TASK on r²SCAN+rVV10 geometries run on 2H-WSe2 (space group P63/mmc) with Tc replacing 4.17% of the W atoms (6.7×10²⁰ cm⁻³), bulk van der Waals crystal, ordered neutral dopants, lattice fixed at undoped-host r2SCAN+rVV10 values, mm2 (C2v) site, without spin-orbit coupling (remark: not checked against measurements; another form is close in energy, and other methods may prefer it; the conduction band edge is ill-defined) finished: dopant-induced shift of the lowest split conduction-band-edge level in the minority spin channel = -0.225 eV, spectral weight carried by the lowest level split from the bottom of the conduction band, for minority spin = 22 %, energy of the second-lowest minority-spin CBM-derived level relative to the undoped CBM = -0.050 eV, minority-spin spectral weight of the second-lowest level of the split conduction band edge = 16 %, third-lowest conduction band edge sublevel shift on doping (minority spin) = 0.017 eV, percentage spectral weight of the third-lowest split CBM level, minority-spin channel = 36 %
TASK on r²SCAN geometries run on GaAlAs2 (P-4m2) with O on 3.12% of the As sites (6.8×10²⁰ cm⁻³), ordered alloy, periodic array of neutral dopants, at the undoped r2SCAN lattice, site symmetry m, no spin-orbit coupling (remark: not checked against measurements; another form is close in energy, and other methods may prefer it) finished: doping-induced shift of the lowest sublevel of the split conduction band edge (majority spin) = -1.315 eV, spectral weight (lowest level of the split CB edge, majority spin) = 9 %, doping-induced shift of the second-lowest sublevel of the split conduction band edge (majority spin) = -0.133 eV, spectral weight of the second-lowest CBM-derived level (majority spin) = 27 %, shift upon doping of the third-lowest split CB-edge level, spin-majority = 0.098 eV, majority-spin weight of the third-lowest level split from the CBM = 28 %
r²SCAN on r²SCAN+rVV10 geometries run on 2H-MoSe2 (space group P63/mmc) with I replacing 1% of the Se atoms (3.2×10²⁰ cm⁻³), non-SOC calculation, bulk layered phase, ordered array of charge-neutral dopants, undoped lattice constants from r2SCAN+rVV10 (remark: not checked against measurements) finished: doping-induced shift of the lowest sublevel of the split conduction band edge (majority spin) = -0.085 eV, spectral weight (lowest level of the split CB edge, majority spin) = 58 %, doping-induced shift of the second-lowest sublevel of the split conduction band edge (majority spin) = -0.007 eV, spectral weight of the second-lowest CBM-derived level (majority spin) = 21 %, shift upon doping of the third-lowest split CB-edge level, spin-majority = 0.052 eV, majority-spin weight of the third-lowest level split from the CBM = 15 %
r²SCAN on r²SCAN+rVV10 geometries run on R3m γ-InSe with 6.25% Sn_In (Sn concentration 1.1×10²¹ cm⁻³), no SOC, bulk layered, periodic neutral dopants at the undoped r2SCAN+rVV10 lattice constants, 3m site beside 3 Se and 1 In, upper half of the layer in z (remark: not checked against measurements; another form is close in energy, and other methods may prefer it; its carriers are neither clearly free nor bound; the conduction band edge is ill-defined) finished: dopant-induced shift of the lowest CBM sublevel = -0.433 eV, spectral weight of the lowest level of the split conduction band edge = 48 %, doping-induced energy shift of the second level from the bottom of the split CB edge manifold = 0.185 eV, fraction of conduction-band-edge spectral weight in the second lowest of the split levels = 50 %
TASK on r²SCAN geometries run on MgZnO2 (Pmc21) with W on 12.5% of the Mg sites (2.6×10²¹ cm⁻³), ordered alloy, periodic array of neutral dopants, at the undoped r2SCAN lattice, no spin-orbit coupling (remark: not checked against measurements; the host is distorted throughout the cell; the conduction band edge is ill-defined) finished: dopant-induced shift of the lowest split conduction-band-edge level in the minority spin channel = -1.715 eV, spectral weight carried by the lowest level split from the bottom of the conduction band, for minority spin = 40 %, energy of the second-lowest minority-spin CBM-derived level relative to the undoped CBM = 0.895 eV, minority-spin spectral weight of the second-lowest level of the split conduction band edge = 49 %
TASK on r²SCAN geometries run on 4H-SiC:S (P63mc, [S] = 1.3×10²¹ cm⁻³, 2.78% of C sites), neutral periodic dopants at a hexagonal site (4 Si neighbours), undoped r2SCAN lattice, m site symmetry, no spin-orbit (remark: not checked against measurements; another form is close in energy, and other methods may prefer it; the conduction band edge is ill-defined) finished: dopant-induced shift of the lowest CBM sublevel = -0.842 eV, spectral weight of the lowest level of the split conduction band edge = 33 %, doping-induced energy shift of the second level from the bottom of the split CB edge manifold = -0.031 eV, fraction of conduction-band-edge spectral weight in the second lowest of the split levels = 46 %, 3rd-lowest CBM sublevel shift (doped minus undoped) = 0.459 eV, spectral weight of the third-lowest split conduction-band-edge level = 15 %
HSE06 on r²SCAN geometries run on InGaZnO4 (R3m) with Te on 11.1% of the In sites (1.4×10²¹ cm⁻³), crystal with Ga and Zn in separate layers, periodic array of neutral dopants, at the undoped r2SCAN lattice, site symmetry m, no spin-orbit coupling (remark: not checked against measurements; another form is close in energy, and other methods may prefer it) finished: dopant-induced shift of the lowest CBM sublevel = -2.121 eV, spectral weight of the lowest level of the split conduction band edge = 19 %, doping-induced energy shift of the second level from the bottom of the split CB edge manifold = 0.153 eV, fraction of conduction-band-edge spectral weight in the second lowest of the split levels = 77 %
LAK on r²SCAN geometries run on P63mc phase of GaN incorporating 2.7×10²¹ Pb atoms per cm³ in place of 6.25% of its Ga atoms, periodic dopants in the neutral charge state, lattice vectors of the r2SCAN-relaxed undoped host, spin-orbit effects omitted (remark: not checked against measurements; its carriers are neither clearly free nor bound; the conduction band edge is ill-defined) finished: doping-induced shift of the lowest sublevel of the split conduction band edge (majority spin) = -1.257 eV, spectral weight (lowest level of the split CB edge, majority spin) = 53 %, doping-induced shift of the second-lowest sublevel of the split conduction band edge (majority spin) = 0.644 eV, spectral weight of the second-lowest CBM-derived level (majority spin) = 45 %
LAK on r²SCAN geometries run on 3C-SiC (F-43m) with Be on 1.56% of the Si sites (7.6×10²⁰ cm⁻³), periodic array of neutral dopants, at the undoped r2SCAN lattice, site symmetry 3m, no spin-orbit coupling (remark: not checked against measurements; another form is close in energy, and other methods may prefer it) finished: dopant-induced shift of the lowest split conduction-band-edge level in the minority spin channel = 0.043 eV, spectral weight carried by the lowest level split from the bottom of the conduction band, for minority spin = 33 %, energy of the second-lowest minority-spin CBM-derived level relative to the undoped CBM = 0.084 eV, minority-spin spectral weight of the second-lowest level of the split conduction band edge = 66 %
LAK on r²SCAN geometries run on indium-doped ZnTe (F-43m) with a dopant concentration of 5.6×10²⁰ atoms/cm³ (3.12% of the zinc replaced), non-SOC calculation, ordered array of charge-neutral dopants, undoped r2SCAN+rVV10 cell parameters (remark: not checked against measurements; the conduction band edge is ill-defined) finished: dopant-induced shift of the lowest split conduction-band-edge level in the minority spin channel = -0.115 eV, spectral weight carried by the lowest level split from the bottom of the conduction band, for minority spin = 49 %, energy of the second-lowest minority-spin CBM-derived level relative to the undoped CBM = 0.044 eV, minority-spin spectral weight of the second-lowest level of the split conduction band edge = 49 %
r²SCAN run on Sb-doped MgZnO2 (Pmc2₁), 6.25% Sb_Mg, 1.3×10²¹ cm⁻³, ordered alloy, periodic neutral dopants, undoped r2SCAN lattice, site symmetry m, no SOC (remark: not checked against measurements; another form is close in energy, and other methods may prefer it) finished: dopant-induced shift of the lowest CBM sublevel = -2.144 eV, spectral weight of the lowest level of the split conduction band edge = 16 %, doping-induced energy shift of the second level from the bottom of the split CB edge manifold = 0.293 eV, fraction of conduction-band-edge spectral weight in the second lowest of the split levels = 79 %
r²SCAN run on BAs (F-43m) with C on 1.56% of the B sites (5.7×10²⁰ cm⁻³), periodic array of neutral dopants, at the undoped r2SCAN lattice, no spin-orbit coupling (remark: not checked against measurements; its carriers are neither clearly free nor bound) finished: dopant-induced shift of the lowest CBM sublevel = -0.105 eV, spectral weight of the lowest level of the split conduction band edge = 69 %, doping-induced energy shift of the second level from the bottom of the split CB edge manifold = 0.004 eV, fraction of conduction-band-edge spectral weight in the second lowest of the split levels = 23 %, 3rd-lowest CBM sublevel shift (doped minus undoped) = 0.512 eV, spectral weight of the third-lowest split conduction-band-edge level = 7 %
TASK on r²SCAN geometries run on MgZnO2 (Pmc2₁) containing 6.6×10²⁰ cm⁻³ W dopants on Mg sites (W occupancy of 3.12% of the Mg sites), ordered alloy, periodic neutral dopants, undoped r2SCAN lattice, site symmetry m, no SOC (remark: not checked against measurements; another form is close in energy, and other methods may prefer it) finished: doping-induced shift of the lowest sublevel of the split conduction band edge (majority spin) = -1.377 eV, spectral weight (lowest level of the split CB edge, majority spin) = 14 %, doping-induced shift of the second-lowest sublevel of the split conduction band edge (majority spin) = 0.083 eV, spectral weight of the second-lowest CBM-derived level (majority spin) = 84 %
r²SCAN run on Sb-doped MgZnO2 (Pmc2₁), 12.5% Sb_Mg, 2.6×10²¹ cm⁻³, ordered alloy, periodic neutral dopants, undoped r2SCAN lattice, site symmetry m, no SOC (remark: not checked against measurements; the host is distorted throughout the cell; another form is close in energy, and other methods may prefer it; the conduction band edge is ill-defined) finished: dopant-induced shift of the lowest split conduction-band-edge level in the minority spin channel = -2.242 eV, spectral weight carried by the lowest level split from the bottom of the conduction band, for minority spin = 27 %, energy of the second-lowest minority-spin CBM-derived level relative to the undoped CBM = 0.761 eV, minority-spin spectral weight of the second-lowest level of the split conduction band edge = 66 %
r²SCAN run on Si3Ge (space group P-4m2) in which O replaces 6.25% of the Ge atoms (7.5×10²⁰ cm⁻³), ordered alloy, periodic array of neutral dopants, at the undoped r2SCAN lattice, site symmetry mm2, no spin-orbit coupling (remark: not checked against measurements) finished: dopant-induced shift of the lowest CBM sublevel = -1.531 eV, spectral weight of the lowest level of the split conduction band edge = 8 %, doping-induced energy shift of the second level from the bottom of the split CB edge manifold = 0.218 eV, fraction of conduction-band-edge spectral weight in the second lowest of the split levels = 83 %
LAK on r²SCAN geometries run on Mg-substituted Ge (Fd-3m, dopant site fraction 3.12%, dopant density 1.4×10²¹ cm⁻³), regularly spaced neutral dopants, constrained to the pristine r2SCAN cell, no SO coupling, CBM assigned to the L point (remark: not checked against measurements) finished: dopant-induced shift of the lowest CBM sublevel = 0.075 eV, spectral weight of the lowest level of the split conduction band edge = 70 %, doping-induced energy shift of the second level from the bottom of the split CB edge manifold = 0.503 eV, fraction of conduction-band-edge spectral weight in the second lowest of the split levels = 12 %
r²SCAN run on cubic ZnS:In (F-43m) with In_Zn on 3.12% of Zn sites, 8.0×10²⁰ cm⁻³, periodic dopants in the neutral charge state, lattice vectors of the r2SCAN-relaxed undoped host, spin-orbit effects omitted (remark: not checked against measurements; its carriers are neither clearly free nor bound; the conduction band edge is ill-defined) finished: doping-induced shift of the lowest sublevel of the split conduction band edge (majority spin) = -0.439 eV, spectral weight (lowest level of the split CB edge, majority spin) = 54 %, doping-induced shift of the second-lowest sublevel of the split conduction band edge (majority spin) = 0.296 eV, spectral weight of the second-lowest CBM-derived level (majority spin) = 44 %
TASK on r²SCAN geometries run on Cl-doped cubic SrTiO3 (Pm-3m) with 4.17% of the O sites substituted (2.1×10²¹ cm⁻³), periodic dopants in the neutral charge state, lattice vectors of the r2SCAN-relaxed undoped host, spin-orbit effects omitted (remark: not checked against measurements; forms that distort the whole host were lower) finished: dopant-induced shift of the lowest CBM sublevel = -0.002 eV, spectral weight of the lowest level of the split conduction band edge = 53 %, doping-induced energy shift of the second level from the bottom of the split CB edge manifold = 0.167 eV, fraction of conduction-band-edge spectral weight in the second lowest of the split levels = 33 %, 3rd-lowest CBM sublevel shift (doped minus undoped) = 0.211 eV, spectral weight of the third-lowest split conduction-band-edge level = 11 %
r²SCAN run on nitrogen-doped CdTe (F-43m) with a dopant concentration of 4.5×10²⁰ atoms/cm³ (3.12% of the tellurium replaced), non-SOC calculation, ordered array of charge-neutral dopants, undoped r2SCAN+rVV10 cell parameters (remark: not checked against measurements) finished: dopant-induced shift of the lowest CBM sublevel = -0.217 eV, spectral weight of the lowest level of the split conduction band edge = 86 %, doping-induced energy shift of the second level from the bottom of the split CB edge manifold = 0.800 eV, fraction of conduction-band-edge spectral weight in the second lowest of the split levels = 9 %
LAK on r²SCAN geometries run on Nb-doped cubic SrTiO3 (Pm-3m) with 12.5% of the Ti sites substituted (2.1×10²¹ cm⁻³), periodic dopants in the neutral charge state, lattice vectors of the r2SCAN-relaxed undoped host, spin-orbit effects omitted (remark: not checked against measurements; forms that distort the whole host were lower) finished: dopant-induced shift of the lowest CBM sublevel = -0.024 eV, spectral weight of the lowest level of the split conduction band edge = 87 %, doping-induced energy shift of the second level from the bottom of the split CB edge manifold = 0.221 eV, fraction of conduction-band-edge spectral weight in the second lowest of the split levels = 12 %
LAK on r²SCAN geometries run on mercury-doped GaSb (F-43m) with a dopant concentration of 5.5×10²⁰ atoms/cm³ (3.12% of the gallium replaced), non-SOC calculation, ordered array of charge-neutral dopants, undoped r2SCAN+rVV10 cell parameters (remark: not checked against measurements) finished: dopant-induced shift of the lowest CBM sublevel = 0.026 eV, spectral weight of the lowest level of the split conduction band edge = 88 %, doping-induced energy shift of the second level from the bottom of the split CB edge manifold = 0.240 eV, fraction of conduction-band-edge spectral weight in the second lowest of the split levels = 9 %
TASK on r²SCAN geometries run on AlSb (F-43m) with 6.25% of the Sb atoms replaced by C (1.1×10²¹ cm⁻³), non-SOC calculation, ordered array of charge-neutral dopants, undoped r2SCAN+rVV10 cell parameters (remark: not checked against measurements) finished: dopant-induced shift of the lowest CBM sublevel = -0.053 eV, spectral weight of the lowest level of the split conduction band edge = 80 %, doping-induced energy shift of the second level from the bottom of the split CB edge manifold = 0.490 eV, fraction of conduction-band-edge spectral weight in the second lowest of the split levels = 9 %
HSE06 on r²SCAN geometries run on P63mc phase of GaN incorporating 1.2×10²¹ Pb atoms per cm³ in place of 2.78% of its Ga atoms, periodic dopants in the neutral charge state, lattice vectors of the r2SCAN-relaxed undoped host, spin-orbit effects omitted (remark: not checked against measurements; the conduction band edge is ill-defined) finished: doping-induced shift of the lowest sublevel of the split conduction band edge (majority spin) = -1.231 eV, spectral weight (lowest level of the split CB edge, majority spin) = 40 %, doping-induced shift of the second-lowest sublevel of the split conduction band edge (majority spin) = 0.440 eV, spectral weight of the second-lowest CBM-derived level (majority spin) = 60 %
r²SCAN on r²SCAN+rVV10 geometries run on hexagonal MoTe2 (2H, P63/mmc) with 6.25% N occupancy of the Te site (1.6×10²¹ N atoms/cm³), non-SOC calculation, bulk layered phase, ordered array of charge-neutral dopants, undoped lattice constants from r2SCAN+rVV10 (remark: not checked against measurements) finished: dopant-induced shift of the lowest CBM sublevel = 0.147 eV, spectral weight of the lowest level of the split conduction band edge = 59 %, doping-induced energy shift of the second level from the bottom of the split CB edge manifold = 0.335 eV, fraction of conduction-band-edge spectral weight in the second lowest of the split levels = 8 %
r²SCAN run on SiGe (F-43m) with O on 3.12% of the Si sites (7.3×10²⁰ cm⁻³), ordered alloy, periodic array of neutral dopants, at the undoped r2SCAN lattice, site symmetry 3m, no spin-orbit coupling (remark: not checked against measurements; another form is close in energy, and other methods may prefer it) finished: dopant-induced shift of the lowest CBM sublevel = -0.240 eV, spectral weight of the lowest level of the split conduction band edge = 8 %, doping-induced energy shift of the second level from the bottom of the split CB edge manifold = 0.103 eV, fraction of conduction-band-edge spectral weight in the second lowest of the split levels = 80 %
LAK on r²SCAN geometries run on AlN in the P63mc structure containing 6.7×10²⁰ selenium impurities per cubic centimeter on 1.39% of the nitrogen lattice positions, neutral dopants repeated periodically, r2SCAN lattice constants of the undoped host, site symmetry m (Cs), SOC neglected (remark: not checked against measurements) finished: doping-induced shift of the lowest sublevel of the split conduction band edge (majority spin) = -1.437 eV, spectral weight (lowest level of the split CB edge, majority spin) = 9 %, doping-induced shift of the second-lowest sublevel of the split conduction band edge (majority spin) = 0.079 eV, spectral weight of the second-lowest CBM-derived level (majority spin) = 86 %
LAK on r²SCAN geometries run on hexagonal SiC (4H, P6₃mc) containing 7.6×10²⁰ Pb atoms/cm³ in place of 1.56% of the Si atoms, r2SCAN cell dimensions of the dopant-free crystal, periodic neutral dopants, h site 4-fold coordinated by C, local point group 3m, spin-orbit effects excluded (remark: not checked against measurements; another form is close in energy, and other methods may prefer it) finished: dopant-induced shift of the lowest CBM sublevel = -0.018 eV, spectral weight of the lowest level of the split conduction band edge = 30 %, doping-induced energy shift of the second level from the bottom of the split CB edge manifold = 0.027 eV, fraction of conduction-band-edge spectral weight in the second lowest of the split levels = 63 %
TASK on r²SCAN geometries run on vanadium-doped SiGe (F-43m) with a dopant concentration of 7.3×10²⁰ atoms/cm³ (3.12% of the germanium replaced), non-SOC calculation, ordered alloy host at its undoped r2SCAN lattice constants, periodic neutral impurity array (remark: not checked against measurements; the conduction band edge is ill-defined) finished: doping-induced shift of the lowest sublevel of the split conduction band edge (majority spin) = -0.048 eV, spectral weight (lowest level of the split CB edge, majority spin) = 31 %, doping-induced shift of the second-lowest sublevel of the split conduction band edge (majority spin) = 0.234 eV, spectral weight of the second-lowest CBM-derived level (majority spin) = 58 %
LAK on r²SCAN geometries run on sulfur-doped BAs (F-43m) with a dopant concentration of 5.7×10²⁰ atoms/cm³ (1.56% of the arsenic replaced), periodic dopants in the neutral charge state, lattice vectors of the r2SCAN-relaxed undoped host, spin-orbit effects omitted (remark: not checked against measurements) finished: dopant-induced shift of the lowest CBM sublevel = -0.080 eV, spectral weight of the lowest level of the split conduction band edge = 85 %, doping-induced energy shift of the second level from the bottom of the split CB edge manifold = -0.032 eV, fraction of conduction-band-edge spectral weight in the second lowest of the split levels = 10 %
r²SCAN run on 3C-SiC (F-43m) with In on 6.25% of the C sites (3.0×10²¹ cm⁻³), periodic array of neutral dopants, at the undoped r2SCAN lattice, no spin-orbit coupling (remark: not checked against measurements; the conduction band edge is ill-defined) finished: dopant-induced shift of the lowest split conduction-band-edge level in the minority spin channel = -0.598 eV, spectral weight carried by the lowest level split from the bottom of the conduction band, for minority spin = 26 %, energy of the second-lowest minority-spin CBM-derived level relative to the undoped CBM = 0.348 eV, minority-spin spectral weight of the second-lowest level of the split conduction band edge = 63 %
LAK on r²SCAN geometries run on oxygen-doped InSb (F-43m) with a dopant concentration of 9.0×10²⁰ atoms/cm³ (6.25% of the antimony replaced), non-SOC calculation, ordered array of charge-neutral dopants, undoped r2SCAN+rVV10 cell parameters (remark: not checked against measurements; its carriers are neither clearly free nor bound; the conduction band edge is ill-defined) finished: dopant-induced shift of the lowest CBM sublevel = -1.143 eV, spectral weight of the lowest level of the split conduction band edge = 52 %, doping-induced energy shift of the second level from the bottom of the split CB edge manifold = 1.044 eV, fraction of conduction-band-edge spectral weight in the second lowest of the split levels = 41 %
r²SCAN run on lead-doped InSb (F-43m) with a dopant concentration of 4.5×10²⁰ atoms/cm³ (3.12% of the indium replaced), non-SOC calculation, ordered array of charge-neutral dopants, undoped r2SCAN+rVV10 cell parameters (remark: not checked against measurements; its carriers are neither clearly free nor bound; the conduction band edge is ill-defined) finished: dopant-induced shift of the lowest CBM sublevel = -0.195 eV, spectral weight of the lowest level of the split conduction band edge = 75 %, doping-induced energy shift of the second level from the bottom of the split CB edge manifold = 0.292 eV, fraction of conduction-band-edge spectral weight in the second lowest of the split levels = 23 %